Computed values

crystal  space group  functional  remark  highest zone-center phonon frequency [cm⁻¹]
W2VKO9  Cmm2, #35  r2SCAN meta-GGA  without LO-TO splitting  968